At the GGA-PBEsol level, Ca at the fcc Cu Σ5 (310)[001] symmetric tilt GB (area per solute atom of 0.81 nm²) (remark: the same calculation in r2SCAN missed its lab check) shows an E_seg,min (from a bulk Cu substitutional site, negative if bound) of -2.05 eV.
At the r²SCAN level, V-segregated Cu(111)/Ru(0001) coincidence interface (substituted for Cu at a distance of 3.2 Å from the interface, solute areal density 1/(0.72 nm²), lattice-matched with 13:12 surface cells at a relative rotation of 16.1°, Ru lattice strained -2.7% and -2.7%) (remark: not checked against measurements; an idealized interface, with no sites tried inside the Ru) shows a solute segregation energy, referenced to a substitutional site in bulk Cu (negative values favour segregation) of -0.10 eV.
At the r²SCAN level, Ti at the Cu/rock-salt TaN coincidence interface (Cu(111) ∥ TaN(111), Ta-terminated) (solute on an Cu site 3.1 Å from the interface, one per 0.72 nm², 13:9 cell match, 13.9° rotation, TaN strain -2.3% and -2.3%) (remark: not checked against measurements; an idealized interface, with no sites tried inside the TaN; the partner has distorted) shows a solute segregation energy, referenced to a substitutional site in bulk Cu (negative values favour segregation) of -0.24 eV.
According to r²SCAN, Al at the Cu/α-Al2O3 coincidence phase boundary, (111) plane of Cu against the O-terminated (0001) plane of α-Al2O3 (most stable interstitial configuration, interfacial area of 0.72 nm² per solute, 13:4 surface-cell matching, rotated 13.9°, strains of -4.2% and -4.2% applied to Al2O3) (remark: not checked against measurements; an idealized interface, with no sites tried inside the Al2O3; it has slipped into the other material's first layer; the host has moments that may be an artifact; the boundary rebuilt around the solute) has a solute segregation energy, referenced to a substitutional site in bulk Cu (negative values favour segregation) of -5.30 eV.
According to r²SCAN, V-doped Cu(111)/bcc Ta(110) coincidence interface (solute on the most open Cu site, interfacial coverage 1 atom / 0.78 nm², surface cells matched 14:10, rotation 10.2°, Ta strained 3.1% and -2.7%) (remark: not checked against measurements; an idealized interface, with no sites tried inside the Ta) has a solute segregation energy, referenced to a substitutional site in bulk Cu (negative values favour segregation) of -0.47 eV.
According to r²SCAN, Pt at the coincidence heterointerface formed by Ta-terminated trigonal Ta2N(0001) and Cu(111) (solute coverage 1 atom per 0.72 nm², 13:9 coincidence cell, 13.9° rotation, Ta2N strained -1.2% and -1.2%) (remark: not checked against measurements; an idealized interface, with no sites tried inside the Ta2N) has an E_seg,min (from a bulk Cu substitutional site, negative if bound) of -0.33 eV.
According to GGA-PBEsol, Pd segregated to the coincidence interface between Cu(001) and TiN(001) (solute coverage 1 atom per 0.83 nm², 13:9 coincidence cell, 33.7° rotation, TiN strained 1.5% and 1.5%) (remark: not checked against measurements; an idealized interface, with no sites tried inside the TiN) has an E_seg,min (from a bulk Cu substitutional site, negative if bound) of -0.40 eV.
According to RPBE+D4, Mg at the coincidence interface of Cu(111) with two sheets of 2H-MoS2 (solute coverage 1 atom per 1.04 nm², 19:12 coincidence cell, 6.6° rotation, MoS2 strained -0.2% and -0.2%) (remark: not checked against measurements; an idealized interface, with no sites tried inside the MoS2) has an E_seg,min (from a bulk Cu substitutional site, negative if bound) of -0.51 eV.